When a surface O atom (bonded to Si, and to Si of the adsorbate; 0.3 Å below the adsorbate-free surface's top heavy atom) beside the adsorbed product of the step O-Si(nPr)Cl2* + H → O-Si(nPr)Cl* + HCl (earlier: Si(nPr)Cl3 binds at O-H and loses Cl as HCl) on α-cristobalite SiO2(101) with 4.9 single silanols per nm² (coverage 0.61 per nm²) is calculated with HSE06 ΔSCF on r2SCAN+rVV10 geometries (remark: its lab check passed, but had no case like this; the product may have lower forms), the O 1s binding energy (referenced to the vacuum level of the adsorbate-free surface, calibrated to one measured line) is 537.79 eV and the O 1s relative binding energy (substrate line set to zero) is -0.16 eV.